Computed values

crystal	case	method	remark	energy change from the bare film (per NH3 taken up, negative if favorable) [eV]
isolated slab with 8 metal-atom layers built from bulk P42/nmc HfO2 in the (112) orientation	indexed with a = 3.6 Å, b = 3.6 Å, c = 5.2 Å, coverage of 1 NH3 per 36 Å² on each surface	r2SCAN on r2SCAN+rVV10 geometries	not checked against measurements; the bare film is only metastable; it may have no barrier to the lower form; only metastable	-1.895